Calculated properties

Formula & Space group & Functional & States at Fermi level with spin-orbit coupling [per eV per atom] \\
\hline
AuSn$_{2}$ & R-3m & r2SCAN & 0.39 \\
Rb$_{2}$U$_{3}$NpO$_{12}$ & R-3m & r2SCAN & 0.62 \\